- CaAg2Sn3 (P6/mmm, #191), on the lattice of BaAg2Sn3: PBEsol softest optical mode frequency at q = 0 (negative if unstable) -27.35 1/cm
- InGa2AlSb4 (P-42m, #111), +2% biaxial strain in the (001) plane: HSE06 softest optical mode frequency at q = 0 (negative if unstable) 51.86 1/cm
- Mg3SeTe2 (I-4m2, #119): PET-MAD-S 1.6+D3(BJ) (machine-learned potential) softest optical mode frequency at q = 0 (negative if unstable) 52.82 1/cm, orientation-averaged phonon thermal conductivity at 300 K 11.09 W/m-K, phonon thermal conductivity κph in the plane normal to c at 300 K 12.24 W/m-K, isotropic average of the lattice thermal conductivity tensor at 300 K in the absence of isotopic disorder 11.69 W/m-K
- L12 Pt3In (Pm-3m, #221), +3.6% uniaxial strain along [001]: PET-OMat-S (machine-learned potential) softest optical mode frequency at q = 0 (negative if unstable) 86.12 1/cm
- MgHg3TeSe3 (Cm, #8): PET-OMat-S (machine-learned potential) softest optical mode frequency at q = 0 (negative if unstable) 21.42 1/cm
- TiGeO4 (I-4m2, #119): rigid-ion Morse (force field) softest optical mode frequency at q = 0 (negative if unstable) 249.8 1/cm
- K2PCl5 (I4mm): r2SCAN+D3(BJ) softest optical mode frequency at q = 0 (negative if unstable) 44.90 1/cm, one-third of the trace of the high-frequency dielectric tensor 3.026, isotropically averaged refractive index n(λ → ∞) 1.740, birefringence n∥ − n⊥ relative to the optic axis -0.199
- β-MoSi2 (P6222), +1.8% shear strain between [1-100] and [0001]: PBEsol softest optical mode frequency at q = 0 (negative if unstable) 193.2 1/cm